reaction Rh(EtCp)(chd)* → Rh(cyclo[C(CHCH3)CHCHCHCH])(chd)* + H* on Rh(211), chd: 1,3-cyclohexadiene by rev-vdW-DF2 (remark: this method puts whole depositions too far uphill) -> surface reaction energy ΔE, each adsorbate in its own cell -1.35 eV
non-crystalline HfO2 with 6.7 surface OH groups per square nanometer, reaction O-H* + RuCpEt(CO)2 → O-Ru(C5H5)(CO)2* + C2H6 (RuCpEt(CO)2 = dicarbonyl(cyclopentadienyl)(ethyl)ruthenium), surface cell area 1.19 nm² by rev-vdW-DF2//r²SCAN+rVV10 (remark: not checked against measurements; one patch of a glass that a learned potential made) -> E(adsorbed products) − E(separated reactants) -0.89 eV, overall energy change of reaction from isolated reactants to isolated products -0.60 eV, by-product desorption energy 0.29 eV
reaction Al(iPr-amd)(CH3)2* → Al(iPr-amd)(CH3)* + CH3* on Al/Ni-terminated NiAl(110), iPr-amd: N,N'-diisopropylacetamidinate by rev-vdW-DF2 (remark: this method puts whole depositions too far uphill) -> surface reaction energy ΔE, each adsorbate in its own cell -0.41 eV
Cu(111) (clean surface), reaction PhSH → SH* + C6H5* (PhSH = benzenethiol), surface cell area 0.88 nm² by optB88-vdW//r²SCAN+rVV10 (remark: not checked against measurements) -> E(adsorbed products) − E(separated reactants) -0.86 eV
reaction Ti(cyclo[CCHCHCHCH])* → Ti* + cyclo[CCHCHCHCH]* on Si-terminated C49-TiSi2(021) (axes a < c < b) by rev-vdW-DF2 (remark: this method puts whole depositions too far uphill) -> surface reaction energy ΔE, each adsorbate in its own cell 1.42 eV
the reaction OH* → H* + O* on Al-terminated RuAl(100) by optB88-vdW//rev-vdW-DF2 (remark: not checked against measurements) -> surface reaction energy ΔE, each adsorbate in its own cell -0.07 eV
decomposition of surface-bound CCHO to surface-bound CCO and hydrogen adatom on Ru(10-11) by RPBE//rev-vdW-DF2 (remark: not checked against measurements) -> surface reaction energy ΔE, each adsorbate in its own cell -0.58 eV
dissociation of Al(N(CH3)2)Cl2* into Al(N(CH3)2)Cl* and Cl* on Al-terminated γ-TiAl(110) by RPBE//rev-vdW-DF2 (remark: this method puts whole depositions too far uphill) -> surface reaction energy ΔE, each adsorbate in its own cell 0.14 eV